| crystal | symmetry | system | theory | DOS within ~0.2 eV of EF [states/eV per atom] | E(ε) − E(0) [meV/atom] | average in-plane stress (tensile positive) [GPa] |
|---|---|---|---|---|---|---|
| HfTiSe2Te2 | P3m1, trigonal | -1.5% biaxial strain in the (0001) plane, other dimensions held | PBE+D3(BJ) | 0.366 | 4.606 | -1.814 |